Calculated properties

Compound, Space group, Case, Theory, Remark, Calculated bandgap energy [eV], measured
BaCuMnSe3, Cmcm, "(110) surface, 7.6 Å film", PBEsol+DMFT, -, 0.00, -
HfSi2C3, Imm2, "(100) surface, 4.8 Å film", DFT-r2SCAN, doubtful: the gap is so narrow that the bands may be crossed or inverted, 0.11, -
PdBaP, "P6₃/mmc, no. 194", -, r2SCAN+SOC, -, 0.00, -
Ge₅Si₃C₂, "Imm2, no. 44", "(100) surface plane, 3.6 Å slab", DFT-r2SCAN, -, 0.00, -
PbInZn₄Hf₆, "I4/mmm, no. 139", -, DFT-r2SCAN, -, 0.00, -
GaNiCoHf, "F4̄3m, no. 216", "(110) surface plane, 4.2 Å slab", DFT-PBEsol, -, 0.00, -
Co₂IrSc₄, "R3̄m, no. 166", -, DFT-PBEsol, -, 0.00, -
PtRh₂Mn₃, "P3̄m1, no. 164", "(101̄0) surface plane, 7.4 Å slab", DFT-HSE06, -, 0.00, -
Mo₂Ta₅, "R3̄m, no. 166", -, HISS, -, 0.00, -
arsenic monoselenide, "Fm3̄m, no. 225", -, optB88-vdW, -, 0.00, "AsSe (amorphous): optical gap = 1.55 eV (298 K, photon energy where absorption coefficient is about 8 cm-1, optical transmission)"
CoIr₃, "Imm2, no. 44", "(100) surface plane, 6.7 Å slab", DFT-HSE06, -, 0.00, -
Mg₂BaP₂O₈, "P3̄, no. 147", "(101̄1) surface plane, 8.0 Å slab", DFT-HSE06, -, 5.92, -